Formula & Symmetry & Case & Theory & Remark & Result \\
\hline
Si dangling bond back-bonded to three C atoms near the SiO$_{2}$/4H-SiC(1$\bar{1}$00) interface & - & 0.2 Å into the 4H-SiC from interface 1, total charge 0, reaction: Si• + HF → Si-F + H & r²SCAN+rVV10 & one path at one site in one model; the released atom ends up bonded, not free; a higher saddle may be missing; not checked against measurements & energy barrier from the initial state to the transition state 0.84 eV \\
hydroxylated wurtzite ZnO(0001), with 5.6 bridging OH per nm² & - & recoil ejection of Zn from the surface, PKA: Zn with 4 Zn–O bonds to the surface, depth from topmost atom: 2.37 Å, direction: outward normal, cell: 1.08 nm², temperature: 0 K & r2SCAN & not checked against measurements & neutral Zn removal energy at frozen geometry 7.73 eV \\
amorphous oxide with a metal composition of In:Ga:Zn = 2:3:1 & - & O atom (bonded to 2 In and 1 Ga; 3.62 Å from the defect) at interstitial H (charge -1; as a hydroxyl; nearest metals Zn at 2.3 Å, Zn at 2.4 Å, Ga at 2.5 Å, Ga at 2.6 Å and Zn at 2.7 Å) & HSE06 on r²SCAN geometries & such values missed their lab check; a learned potential made the glass; metals trap two of the electrons, and in HSE06 such forms are almost never as stable as charge +1 & ¹⁷O quadrupolar coupling constant C_Q 5.65 MHz \\
α-cristobalite SiO$_{2}$(101) slab bearing 4.9 single silanols (≡Si-OH) per square nanometer of surface & - & band of the Hf-O stretch of OH bonded to Hf (mixed with the motion of the slab's own bonds; the higher in wavenumber of 2 such; one mode per cell) at the reacting site after the step Hf-O-H* + SiH(NMe2)3 → Hf-O-SiH(NMe2)2* + HNMe2 (earlier: HfCl4 binds at O-H and loses Cl as HCl, then H2O replaces the grafted group's Cl with OH, releasing HCl (three times)), slab model with a cell area of 1.6 nm² & r²SCAN+rVV10 & the product may have lower forms & mean bond distance of the stretching bonds 1.933 angstrom; Cartesian force constant of the bonded pair projected onto the bond axis 22.2 eV/Å² \\
amorphous In-Ga-Zn oxide (In:Ga:Zn = 1:3:6) & - & O atom (bonded to 1 In and 3 Zn; 2.11 Å from the defect) at an O vacancy (charge +2; the missing O was bonded to 1 In and 3 Zn; nearest metals Zn at 2.2 Å, Zn at 2.2 Å, Zn at 2.3 Å, In at 2.4 Å and Zn at 3.0 Å) & HSE06 on r²SCAN geometries & such values missed their lab check; a learned potential made the glass; includes a lasting rearrangement of the glass & ¹⁷O quadrupolar coupling constant C_Q 1.74 MHz \\
gas-phase dissociative ionization e⁻ + CoCp(CO)(CNMe) → Co(CO)(CNMe) + Cp⁺ + 2 e⁻ & - & CNMe: methyl isocyanide & ωB97M-V//ωB97X-D3(BJ) & not checked against measurements & thermodynamic threshold energy at 0 K 11.47 eV \\
amorphous indium zinc oxide with an atomic In:Zn ratio of 1:5 & - & Zn atom (bonded to 4 O; 3.29 Å from the defect) at an O vacancy with one H 4.0 Å away (charge -1; as H on metal; the missing O was bonded to 4 Zn; the metals nearest to the vacant site are In at 1.9 Å, Zn at 2.0 Å, Zn at 2.0 Å, Zn at 2.0 Å and In at 3.2 Å) & r2SCAN & such values missed their lab check; a learned potential made the glass; it may ionize in a larger cell; metals trap two of the electrons, and in HSE06 such forms are almost never as stable as charge +1; the sign means little, as η is near 1 & ⁶⁷Zn C_Q 15.6 MHz; asymmetry parameter η of the electric field gradient tensor 0.96 \\
diffusion of the pair of substitutional P and a vacancy on Si sites along the (112)[1-10] symmetric tilt grain boundary in C11b WSi2 & - & - & r2SCAN & not checked against measurements & energy change on moving the defect from bulk WSi$_{2}$ to the boundary (negative if energetically favourable) -1.88 eV \\
arsenic occupying an indium lattice site near the interface of HfO$_{2}$ on In-terminated InAs(001) & - & 3.5 Å into the InAs from interface 2, the lower cation-terminated (001) face of InAs against HfO2, at a site bonded to 4 As & HSE06 & one site in one model; one charge is only metastable; this method missed its lab check & energy of the +2/+1 transition level relative to the valence-band edge of InAs 0.59 eV; distance below the InAs CBM of the Fermi level at which charge states +2 and +1 have equal formation energy -0.34 eV; +2/+1 trap level above the valence band edge of amorphous HfO$_{2}$ 2.70 eV; (+2/+1) charge transition level below the CBM of amorphous HfO$_{2}$ 2.85 eV; energy of the +2/0 transition level relative to the valence-band edge of InAs 0.52 eV; distance below the InAs CBM of the Fermi level at which charge states +2 and 0 have equal formation energy -0.28 eV \\
stibnite Sb$_{2}$S$_{3}$ & Pnma, orthorhombic & yttrium on the antimony site (Y$_\text{Sb}$), at the 4c position, 5 × S at ⟨d⟩ = 2.70 Å & HSE06 & a lower state may be missing; the carriers may be the host's own & transition level ε(+2/0) measured from the VBM 0.44 eV; transition level ε(+2/0) measured down from the CBM 1.40 eV; transition level ε(0/-2) measured from the VBM 1.47 eV; transition level ε(0/-2) measured down from the CBM 0.37 eV \\
amorphous oxide with a metal composition of In:Ga:Zn = 5:1:3 & - & O atom (bonded to 4 In and 1 Zn; 2.76 Å from the defect) at an O vacancy holding one H (charge +1; as H on metal; the missing O was bonded to 2 In and 2 Zn; nearest metals Zn at 1.8 Å, In at 2.2 Å, In at 2.2 Å, Zn at 2.9 Å and Zn at 3.5 Å) & LAK on r²SCAN geometries & such values missed their lab check; a learned potential made the glass & ¹⁷O quadrupolar coupling constant C_Q 3.71 MHz \\
aq. Br$_{2}$ oxidation of Al(OH)$_{2}$(H$_{2}$O)-NH$_{2}$ (Al-N bond, AlN cluster model) & - & reactants plus 3 explicit H2O, etchant conc. 1 M, multistep oxidative route & ωB97M-V/SMD//B3LYP-D4 & this method missed its lab check; no saddle was found, so a constrained structure stands in for it; includes the metal's uptake of water; the metal may hold too few waters & Gibbs free energy of TS2 (Br–Br bond cleavage) relative to the separated reactants at 25 °C 32.8 kJ/mol \\
loss of O⁻ from MoO$_{2}$Cl$_{2}$(OH$_{2}$) on gas-phase electron attachment to leave neutral MoOCl$_{2}$(OH$_{2}$) & - & - & CCSD(T)//ωB97X-D3(BJ) & not checked against measurements; some of this molecule's thresholds have a large triples correction & thermodynamic threshold energy at 0 K 4.41 eV \\
acidic hydrolysis of Ge(OH)$_{3}$-OH at the Ge-O bond by H$_{3}$O⁺ in aqueous solution & - & 1 M etchant, 3 more waters treated explicitly, associative channel & B3LYP-D4/C-PCM & this method missed its lab check; probably too high, as the hydronium must stay beside the bond & rise in G at 25 °C evaluated between the same two points as the ωB97M-V barrier 44.8 kJ/mol \\
amorphous Ga2O3 & - & Ga atom (bonded to 4 O; 3.77 Å from the defect) at interstitial H (charge -1; as a hydroxyl; nearest metals Ga at 2.4 Å, Ga at 2.4 Å, Ga at 2.5 Å, Ga at 3.0 Å and Ga at 3.2 Å) & r2SCAN & such values missed their lab check; a learned potential made the glass; metals trap two of the electrons; the sign means little, as η is near 1 & quadrupole interaction constant C_Q of the ⁷¹Ga nucleus -9.4 MHz; asymmetry parameter η of the electric field gradient tensor 0.99 \\
β-Si$_{3}$N$_{4}$(0001) surface with 6.0 NH$_{2}$ and 6.0 NH groups per nm² & - & O atom (in a molecule with no bond to the surface; bonded to H and O; donating an H bond to N; one of 2 alike) of intact adsorbed H2O2, surface coverage 0.67 nm⁻² & PBEsol ΔSCF on r²SCAN+rVV10 geometries & its lab check passed, but had no case like this; less sure, as electrons probably drifted into a level that the hole pulls down & binding energy E$_{b}$ of the oxygen 1s level with respect to the vacuum level of the surface without adsorbates (calibrated to one measured line) 536.70 eV \\
originally adsorbate-free (111) facet of bixbyite Y$_{2}$O$_{3}$ after an uptake of 3.1 HBr per nm² & - & reaction HBr(g) → HBr(surface, split or whole), in-plane supercell area: 1.94 nm2 & RPBE//r²SCAN+rVV10 & not checked against measurements; a rebuilt layer, which a real surface needn't reach & mean reaction energy between zero coverage and this coverage -2.03 eV; coverage-averaged reaction energy, 1.5 nm⁻² → this coverage -1.38 eV \\
ZrSiO4 & I41/amd & Al on Si's site next to P on Si's site, charge 0, Cs symmetry, local vibrational mode: the only one & r2SCAN & its lab check passed, but had no case like this; may lie within the host's longitudinal optical band & vibrational frequency in the harmonic approximation 1132 cm⁻¹ \\
bare θ-TaN(0001), ending in Ta & - & F atom (in F4Mo; bonded to Mo; one of 2 alike) of reacted MoF6 (split into F4Mo (on Ta) and 2 × F (on Ta)), surface coverage 1.12 nm⁻² & r²SCAN ΔSCF on r²SCAN+rVV10 geometries & not checked against measurements; the surface is metastable, as it has a lower form; other products may be lower & ΔBE(F 1s) vs. F bonded to Mo in MoF$_{6}$(g) (adsorbate-free surface work function Φ added) -4.04 eV; F 1s BE shift, initial-state part (adsorbate-free surface WF added, reference: F bonded to Mo in gas-phase MoF$_{6}$) -1.47 eV; F 1s BE shift due to final-state effects, referenced to F bound to Mo in MoF$_{6}$ vapor (WF of the adsorbate-free surface added to the BE) -2.57 eV \\
tetragonal (P42/nmc) HfO2 with Gd on 6.25% of the cation sites and compensating vacancies on 1.56% of the O sites & - & clamped to the polar phase's (001) plane at -1% biaxial strain, in its own lowest orientation, one quasi-random Hf30Gd2O63 cell & LDA & the same calculation in r2SCAN+rVV10 missed its lab check; the tetragonal cell is distorted, and is tetragonal only on average & relative energy with respect to the ferroelectric Pca2_1 film 30.7 meV per formula unit \\
bare Rh(111) & - & Cl atom (in Cl3MoO; bonded to Mo, and to Rh of the surface; one of 2 alike) of the adsorbed product of the step MoOCl4 → MoOCl3* + Cl*, coverage 1.01 per nm² & r²SCAN ΔSCF on r²SCAN+rVV10 geometries & not checked against measurements; the product may have lower forms & ΔBE(Cl 2p3/2) vs. Cl bonded to Mo in MoOCl$_{4}$(g) (adsorbate-free surface work function Φ added) -2.21 eV; Cl 2p3/2 BE shift, initial-state part (adsorbate-free surface WF added, reference: Cl bonded to Mo in gas-phase MoOCl$_{4}$) 0.07 eV; Cl 2p3/2 BE shift due to final-state effects, referenced to Cl bound to Mo in MoOCl$_{4}$ vapor (WF of the adsorbate-free surface added to the BE) -2.28 eV \\
diffusion of the pair of substitutional S and a vacancy on Cu sites along the (211) twin boundary in θ-CuAl2 & - & - & RPBE & not checked against measurements; the defect's lowest form includes an antisite, and might come apart; a path might leave an antisite behind; a lower path may exist & migration energy along [01$\bar{1}$] 1.17 eV; in-plane migration barrier perpendicular to [01$\bar{1}$] 1.17 eV; migration barrier along the easiest direction, referenced to bulk 0.11 eV; migration barrier in the easiest direction minus the bulk's, plus the segregation energy -0.62 eV \\
bare (111)-oriented iridium surface & - & N atom (bonded to 2 C and Si; one of 2 alike) of intact adsorbed SiH2(NEt2)2, surface coverage 0.63 nm⁻² & r²SCAN ΔSCF on r²SCAN+rVV10 geometries & its lab check passed, but had no case like this; at best metastable, as a reacted form is lower & binding energy of the N 1s photoemission line (zero at the Fermi level, calibrated using one measured line) 397.98 eV \\
gaseous GaCl(OH) & - & name: chloro(hydroxo)gallium & G0W0@ωB97X-D3(BJ)//ωB97X-D3(BJ) & not checked against measurements & binding energy of occupied level 1, counted from the highest, with levels of like energy grouped 9.1 eV; binding energy of occupied level 2, counted from the highest, with levels of like energy grouped 11.8 eV; binding energy of occupied level 3, counted from the highest, with levels of like energy grouped 11.9 eV; binding energy of occupied level 4, counted from the highest, with levels of like energy grouped 12.4 eV; binding energy of occupied level 5, counted from the highest, with levels of like energy grouped 13.2 eV; binding energy of occupied level 6, counted from the highest, with levels of like energy grouped 13.8 eV \\